With r²SCAN+rVV10, we obtain for C₁₆H₁₂Cl₂O₄ (P1̄) an electrons per atom (filled shells, Cl 3p) of 5.1 and a band centre from the valence band top (filled shells, Cl 3p) of -2.70 eV. Calculations on CdFe(SO₄)₂ (C2/m) with r²SCAN+U yield an electrons per atom (filled shells, Cd 4d) of 10, a band centre from the valence band top (filled shells, Cd 4d) of -7.56 eV, an electrons per atom (filled shells, Fe 3d) of 6.2, a band centre from the valence band top (filled shells, Fe 3d) of -3.13 eV, an electrons per atom (filled shells, S 3p) of 1.2 and a band centre from the valence band top (filled shells, S 3p) of -7.75 eV. With r²SCAN+rVV10, we obtain for Ba₂SrSb₂ (P4/mbm) an electrons per atom (filled shells, Ba 5p) of 6.0, a band centre from the Fermi level (filled shells, Ba 5p) of -13.54 eV, an electrons per atom (filled shells, Sb 5s) of 1.8, a band centre from the Fermi level (filled shells, Sb 5s) of -8.09 eV, an electrons per atom (filled shells, Sb 5p) of 4.9 and a band centre from the Fermi level (filled shells, Sb 5p) of -1.26 eV. Calculations on Y₄Ru₂Rh (R3̄m) with r2SCAN yield an electrons per atom (filled shells, Y 4d) of 2.0, a band centre from the Fermi level (filled shells, Y 4d) of -1.72 eV, an electrons per atom (filled shells, Ru 4d) of 7.6, a band centre from the Fermi level (filled shells, Ru 4d) of -1.41 eV, an electrons per atom (filled shells, Rh 4d) of 8.4 and a band centre from the Fermi level (filled shells, Rh 4d) of -2.16 eV. With r²SCAN+rVV10, we obtain for C₁₉H₁₀ClNO₄ (Cc) an electrons per atom (filled shells, N 2p) of 3.6, a band centre from the valence band top (filled shells, N 2p) of -6.29 eV, an electrons per atom (filled shells, Cl 3p) of 5.0 and a band centre from the valence band top (filled shells, Cl 3p) of -3.78 eV. Calculations on YMgZn₃ (Cmcm) with r2SCAN yield an electrons per atom (filled shells, Y 4d) of 2.8, a band centre from the Fermi level (filled shells, Y 4d) of -1.99 eV, an electrons per atom (filled shells, Zn 3d) of 10 and a band centre from the Fermi level (filled shells, Zn 3d) of -7.39 eV. Calculations on Cs₃SnGe₂Br₉ (P3̄m1) with r²SCAN+rVV10 yield an electrons per atom (filled shells, Cs 5p) of 6.0, a band centre from the valence band top (filled shells, Cs 5p) of -9.12 eV, an electrons per atom (filled shells, Sn 5s) of 1.9, a band centre from the valence band top (filled shells, Sn 5s) of -6.45 eV, an electrons per atom (filled shells, Sn 5p) of 1.6 and an electrons per atom (filled shells, Ge 4s) of 1.9. With r2SCAN, we obtain for Sr₂YPt₄Ga₃ (P4̄m2) an electrons per atom (filled shells, Ga 4p) of 2.4 and a band centre from the Fermi level (filled shells, Ga 4p) of -3.09 eV. Calculations on Co₄AuSe₈ (F4̄3m) with r2SCAN yield an electrons per atom (filled shells, Co 3d) of 7.7, a band centre from the Fermi level (filled shells, Co 3d) of -1.69 eV, an electrons per atom (filled shells, Au 5d) of 9.4, a band centre from the Fermi level (filled shells, Au 5d) of -4.56 eV, an electrons per atom (filled shells, Se 4p) of 4.4 and a band centre from the Fermi level (filled shells, Se 4p) of -3.57 eV. With r2SCAN, we obtain for Ta₈Fe (I4/mmm) an electrons per atom (filled shells, Ta 5d) of 4.0, a band centre from the Fermi level (filled shells, Ta 5d) of -1.88 eV, an electrons per atom (filled shells, Fe 3d) of 6.8 and a band centre from the Fermi level (filled shells, Fe 3d) of -1.96 eV. Calculations on Mg₂IrIn (P6₃/mmc) with r2SCAN yield an electrons per atom (filled shells, Ir 5d) of 8.5, a band centre from the Fermi level (filled shells, Ir 5d) of -2.37 eV, an electrons per atom (filled shells, In 5s) of 1.4, a band centre from the Fermi level (filled shells, In 5s) of -6.08 eV, an electrons per atom (filled shells, In 5p) of 2.7 and a band centre from the Fermi level (filled shells, In 5p) of -3.13 eV. With r2SCAN, we obtain for La₂Ni₃IrSi₄ (P4mm) an electrons per atom (filled shells, La 5d) of 2.3, a band centre from the Fermi level (filled shells, La 5d) of -2.94 eV, an electrons per atom (filled shells, La 4f) of 0.2, a band centre from the Fermi level (filled shells, La 4f) of -2.03 eV, an electrons per atom (filled shells, Ni 3d) of 8.9 and a band centre from the Fermi level (filled shells, Ni 3d) of -2.14 eV. With r2SCAN, we obtain for HfCoPdAl (F4̄3m) an electrons per atom (filled shells, Al 3p) of 2.5 and a band centre from the Fermi level (filled shells, Al 3p) of -3.35 eV. Calculations on Pu3Cl3F5 (P-62m) with r²SCAN+U yield an electrons per atom (filled shells, Pu 6d) of 0.9, a band centre from the Fermi level (filled shells, Pu 6d) of -6.93 eV, an electrons per atom (filled shells, Pu 5f) of 5.5, a band centre from the Fermi level (filled shells, Pu 5f) of -1.77 eV, an electrons per atom (filled shells, Cl 3p) of 5.4 and a band centre from the Fermi level (filled shells, Cl 3p) of -4.93 eV. Calculations on Rh7PtGa4 (P-1) with r2SCAN yield an electrons per atom (filled shells, Rh 4d) of 8.3, a band centre from the Fermi level (filled shells, Rh 4d) of -2.63 eV, an electrons per atom (filled shells, Pt 5d) of 8.9, a band centre from the Fermi level (filled shells, Pt 5d) of -3.85 eV, an electrons per atom (filled shells, Ga 4s) of 1.0 and a band centre from the Fermi level (filled shells, Ga 4s) of -7.44 eV. Calculations on Ag2PdF8 (P21/c) with r2SCAN yield an electrons per atom (filled shells, Ag 4d) of 9.3, a band centre from the valence band top (filled shells, Ag 4d) of -2.19 eV, an electrons per atom (filled shells, Pd 4d) of 7.6, a band centre from the valence band top (filled shells, Pd 4d) of -3.88 eV, an electrons per atom (filled shells, F 2p) of 5.5 and a band centre from the valence band top (filled shells, F 2p) of -3.20 eV. With r²SCAN+U, we obtain for KNaMoF₆ (P3̄1c) an electrons per atom (filled shells, K 3p) of 6.0, a band centre from the valence band top (filled shells, K 3p) of -11.54 eV, an electrons per atom (filled shells, Mo 4d) of 3.4, a band centre from the valence band top (filled shells, Mo 4d) of -3.85 eV, an electrons per atom (filled shells, F 2p) of 5.6 and a band centre from the valence band top (filled shells, F 2p) of -4.09 eV. With r²SCAN+rVV10, we obtain for K₄Ag₃Br₁₀ (I4/mmm) an electrons per atom (filled shells, K 3p) of 6.0, a band centre from the Fermi level (filled shells, K 3p) of -12.95 eV, an electrons per atom (filled shells, Ag 4d) of 9.6, a band centre from the Fermi level (filled shells, Ag 4d) of -3.86 eV, an electrons per atom (filled shells, Br 4p) of 5.5 and a band centre from the Fermi level (filled shells, Br 4p) of -2.03 eV. With r²SCAN+rVV10, we obtain for C11H11NO4 (P21) an electrons per atom (filled shells, N 2p) of 3.9 and a band centre from the valence band top (filled shells, N 2p) of -5.23 eV. Calculations on BaAu₂GaGe (I4̄m2) with r2SCAN yield an electrons per atom (filled shells, Ga 4p) of 2.3, a band centre from the Fermi level (filled shells, Ga 4p) of -3.18 eV, an electrons per atom (filled shells, Ge 4s) of 1.7, a band centre from the Fermi level (filled shells, Ge 4s) of -8.25 eV, an electrons per atom (filled shells, Ge 4p) of 3.1 and a band centre from the Fermi level (filled shells, Ge 4p) of -3.09 eV. Calculations on RbCoNpS₃ (P2₁/m) with r²SCAN+rVV10 yield an electrons per atom (filled shells, Rb 4p) of 6.0, a band centre from the valence band top (filled shells, Rb 4p) of -11.37 eV, an electrons per atom (filled shells, Co 3d) of 7.6, a band centre from the valence band top (filled shells, Co 3d) of -2.32 eV, an electrons per atom (filled shells, Np 6d) of 2.3 and an electrons per atom (filled shells, Np 5f) of 4.0. Calculations on CsK₂Hg₂Br₇ (I4/mmm) with r²SCAN+rVV10 yield an electrons per atom (filled shells, Cs 5p) of 6.0, a band centre from the valence band top (filled shells, Cs 5p) of -7.15 eV, an electrons per atom (filled shells, K 3p) of 6.0, a band centre from the valence band top (filled shells, K 3p) of -12.83 eV, an electrons per atom (filled shells, Hg 5d) of 10 and a band centre from the valence band top (filled shells, Hg 5d) of -6.04 eV. Calculations on EuPd₂Al₃ (P6/mmm) with r2SCAN yield an electrons per atom (filled shells, Eu 5d) of 1.7, a band centre from the Fermi level (filled shells, Eu 5d) of -3.07 eV, an electrons per atom (filled shells, Eu 4f) of 6.8, a band centre from the Fermi level (filled shells, Eu 4f) of -0.25 eV, an electrons per atom (filled shells, Pd 4d) of 9.3 and a band centre from the Fermi level (filled shells, Pd 4d) of -3.85 eV. With r²SCAN+rVV10, we obtain for C13H16FN5O2S2 (P-1) an electrons per atom (filled shells, C 2p) of 2.8, a band centre from the valence band top (filled shells, C 2p) of -5.19 eV, an electrons per atom (filled shells, H 1s) of 0.7, a band centre from the valence band top (filled shells, H 1s) of -5.66 eV, an electrons per atom (filled shells, O 2p) of 4.8 and a band centre from the valence band top (filled shells, O 2p) of -3.58 eV.